DFT results

short-circuited Ru/wz-Al0.67Sc0.33N/Ru heterostructure with all layers (0001)-oriented, 8 cation planes thick, ordered alloy with zigzag chains of the rarer cation, hcp Ru strained to fit the film, abrupt single-domain model, with 1 N added for each outermost cation at its top interface, polarized away from the top interface, planes counted from the interface that the polarization points away from; r²SCAN+rVV10 (remark: not checked against measurements); out-of-plane polar cation-anion offset in cation plane 1 0.40 Å; out-of-plane polar cation-anion offset in cation plane 2 0.48 Å; out-of-plane polar cation-anion offset in cation plane 3 0.48 Å; out-of-plane polar cation-anion offset in cation plane 4 0.47 Å; out-of-plane polar cation-anion offset in cation plane 5 0.47 Å; out-of-plane polar cation-anion offset in cation plane 6 0.47 Å
Ru/o-Hf0.5Zr0.5O2/Ru stack in short circuit ((111)-oriented Pca2_1 film, (0001)-oriented metal), 6 cation planes thick, ordered alloy, hcp Ru strained to fit the film, abrupt single-domain model, polarization counted from cubic fluorite, with Zn in place of all the outermost cations and 1 O removed for each outermost cation at its top interface, polarized toward the top interface, planes counted from the interface that the polarization points away from; r²SCAN+rVV10 (remark: not checked against measurements); out-of-plane polar cation-anion offset in cation plane 1 0.19 Å; out-of-plane polar cation-anion offset in cation plane 2 0.21 Å; out-of-plane polar cation-anion offset in cation plane 3 0.21 Å; out-of-plane polar cation-anion offset in cation plane 4 0.21 Å; out-of-plane polar cation-anion offset in cation plane 5 0.20 Å
Au(111)/wz-Zn0.67Mg0.33O(0001)/Au(111) heterostructure under short-circuit conditions, fcc gold constrained to the film's in-plane cell, ordered alloy 8 cationic layers thick with minority cations along zigzag chains, one domain, sharp interfaces, polarization directed away from the electrode next to the first layer; r²SCAN+rVV10 (remark: not checked against measurements; an electrode reconstructed); out-of-plane polar cation-anion offset in cation plane 1 0.55 Å; out-of-plane polar cation-anion offset in cation plane 2 0.58 Å; out-of-plane polar cation-anion offset in cation plane 3 0.59 Å; out-of-plane polar cation-anion offset in cation plane 4 0.59 Å; out-of-plane polar cation-anion offset in cation plane 5 0.59 Å; out-of-plane polar cation-anion offset in cation plane 6 0.59 Å
Mo/o-ZrO2/Mo stack in short circuit ((001)-oriented Pca2_1 film, (110)-oriented metal), 8 cation planes thick, bcc Mo strained to fit the film, abrupt single-domain model, polarization counted from cubic fluorite, with 1/2 O added for each outermost cation at its top interface, polarized away from the top interface, planes counted from the interface that the polarization points away from; r²SCAN+rVV10 (remark: not checked against measurements); out-of-plane polar cation-anion offset in cation plane 1 0.32 Å; out-of-plane polar cation-anion offset in cation plane 2 0.28 Å; out-of-plane polar cation-anion offset in cation plane 3 0.29 Å; out-of-plane polar cation-anion offset in cation plane 4 0.30 Å; out-of-plane polar cation-anion offset in cation plane 5 0.30 Å; out-of-plane polar cation-anion offset in cation plane 6 0.30 Å